Mg2SiTe4 in I-42m, tetragonal
functional: AM05
remark: doubtful: it includes the strain energy of another functional's geometry
formation energy per atom: -0.45 eV/atom

Zr3PtSe8 in P-3m1, trigonal, at 1.5 GPa
functional: DFT (LDA)
DOS within ~0.4 eV of EF: 0.196 states/eV per atom

HfZrS4 in P2/m, monoclinic, -2% uniaxial strain along [010]
functional: rVV10
calculated minimum vertical band gap: 0.875 eV

NaIn2GaBr4 in P2/m, monoclinic
functional: DFT (LDA)
electron effective mass m*: 0.22 m0